Calculations on orthorhombic GaAlFe4Ti2 (No. 51) with PBEsol yield a D(E) averaged from about 0.4 eV below to about 0.4 eV above EF of 1.097 states/eV per atom, a spin polarization near the Fermi level of -30.02 % and a largest atomic spin magnetic moment of 0.436 μB. With SCAN+rVV10, we obtain for monoclinic BiLaO4 (No. 15) a computed bandgap of 1.5 eV. Calculations on rhombohedral V7Ta6 (10-11) (No. 166) (12.8 Å film) with HSE06 (remark: doubtful: it includes the strain energy of another functional's geometry) yield a specific surface energy of 2.9 J/m^2. With PBEsol, we obtain for monoclinic HgRbBr3 (001) (No. 12) (10.2 Å film) a computed bandgap of 2.5 eV. Calculations on tetragonal GaPtSi (101) (No. 129) (10.1 Å film) with LDA yield a workfunction of 5.0 eV. Calculations on orthorhombic Hg2CdSSe2 (No. 36) with PBEsol yield an isotropic shear modulus μ (Hill approximation) of 14.65 GPa, an E_Hill of 40.32 GPa, a Poisson's ratio (Voigt–Reuss–Hill average) of 0.376, a vL (polycrystal) of 3.219 km/s, a transverse wave speed cT in a polycrystalline solid of 1.436 km/s and a Debye temperature from elastic wave velocities of 160.0 K. With r2SCAN, we obtain for scandium substituting for lanthanum (Sc_La) in a sheet of TlLaI (1 in 8) (remark: doubtful: a reported test of magnetic order or of stability may not show what is said of it) a substitution energy E_sub of 1.4 eV. Calculations on Ti6Ga2N (P4/mmm) with r2SCAN yield a cell volume per atom of 15 Å^3/atom. With HISS, we obtain for tetragonal In3MgSr (100) (No. 119) (7.0 Å film) a computed bandgap of 0.0 eV. With r2SCAN+D3(BJ), we obtain for zirconium substituting for niobium (Zr_Nb) (site 1 of 2) in trigonal Nb3S4 (No. 164) (1 in 12) a D(E) averaged from about 0.4 eV below to about 0.4 eV above EF of 0.271 states/eV per atom. Calculations on Cs2Ni3S4 (Fmmm) with PBEsol yield a cell volume per atom of 24 Å^3/atom. Calculations on Cs2PbCl6 (P-3) with evGW0@r2SCAN yield a computed largest Eg near the Fermi energy of 3.871 eV and a computed HOMO-LUMO gap of 3.526 eV. Calculations on a neutral Ga-on-Al antisite in MgGaAlSe3Te (P1) (35-atom cell) with DD-PBE0 yield a computed largest Eg near the Fermi energy of 2.805 eV and a computed HOMO-LUMO gap of 2.805 eV. Calculations on titanium substituting for niobium (Ti_Nb) (site 2 of 5) in monoclinic CrNb5CN5 (No. 6) (1 in 10) with r2SCAN (remark: not the ground state) yield a lattice constant a of 4.366 Å, a unit-cell parameter b of 4.358 Å, a unit-cell parameter c of 6.996 Å, an average nearest-neighbor distance at the 6-coordinate dopant site of 2.176 Å and a change in average atomic volume of -0.872 %. With optB88-vdW, we obtain for monoclinic HgBa2AsSb (010) (No. 11) (4.7 Å film) an IP of 3.8 eV. Calculations on the (10-10) surface of Mg6PtGa2 (P-62m) (20.1 Å film) with HSE06 yield a D(E) averaged from about 0.2 eV below to about 0.2 eV above EF of 0.354 states/eV per atom. Calculations on L12 Pd3Mn (111) (No. 221) (6.7 Å film) with PBEsol yield a largest atomic spin magnetic moment of 4.144 μB. Calculations on arsenic substituting for tellurium (As_Te) (site 3 of 3) in trigonal Zn4Mg4S5Te3 (No. 156) (1 in 9) with HSE06 yield a computed largest Eg near the Fermi energy of 0.807 eV and a computed HOMO-LUMO gap of 0.000 eV. With HSE06, we obtain for tetragonal MgBaGe (No. 129) a computed bandgap of 0.0 eV. Calculations on tetragonal Lu2SbPO8 (No. 111) with r2SCAN+rVV10 (remark: doubtful: the cell and its end members may not have kept one structure) yield a formation energy referenced to the P4/nbm phases of LuPO4 and LuSbO4 of 43.68 meV per atom. Calculations on tetragonal MnBaP (100) (No. 129) (9.4 Å film) with HSE06 (remark: doubtful) yield a workfunction of 2.5 eV. With PET-OMAD-S (machine-learned potential), we obtain for orthorhombic Zn5Pd6Mg (No. 65) an incompressibility of 142 GPa. With r2SCAN+D3(BJ)-ATM, we obtain for rhombohedral SnLiS2 (No. 166) a cell volume per atom of 19 Å^3/atom. With HSE06, we obtain for the (100) surface of Y4CS3 (I4/mmm) (13.4 Å film) (remark: doubtful: it includes the strain energy of another functional's geometry) a specific surface energy of 0.7 J/m^2. Calculations on triclinic Au3GeSb (010) (No. 2) (18.7 Å film) with HSE06 yield a computed bandgap of 0.0 eV. Calculations on the (110) surface of V5Mo3 (P4/mmm) (8.5 Å film) with r2SCAN yield a D(E) averaged from about 0.2 eV below to about 0.2 eV above EF of 0.935 states/eV per atom. With PBEsol, we obtain for tetragonal Pt3Co2 (110) (No. 139) (7.6 Å film) a net spin moment of 1.0 μB per atom. Calculations on a neutral vacancy on the tin sublattice (V_Sn) in orthorhombic Si2GeSn (No. 40) (32-atom cell, from the pure elements) with r2SCAN+SOC (remark: doubtful: it includes the strain energy of another functional's geometry) yield an energy of formation of 0.2 eV. Calculations on the (110) surface of Sc5Ir4Ga (P4/mmm) (4.5 Å film) with LDA (remark: doubtful: it includes the strain energy of another functional's geometry) yield a specific surface energy of 1.9 J/m^2. With r2SCAN, we obtain for zinc substituting for aluminum (Zn_Al) (site 1 of 2) in triclinic Al2Ga3BAs6 (No. 1) (1 in 4) a lattice constant a of 3.885 Å, a unit-cell parameter b of 6.766 Å, a unit-cell parameter c of 10.38 Å, an average nearest-neighbor distance at the 4-coordinate dopant site of 2.428 Å and a change in average atomic volume of -0.541 %. Calculations on tantalum substituting for indium (Ta_In) in L12 InPt3 (No. 221) (1 in 8) with rMS-RPBEl yield a substitution energy E_sub of -2.5 eV. With r2SCAN, we obtain for Mg2Pd5Ag5 (C2/m) an avg. distance from Ag to its 12 NNs of 2.839 Å.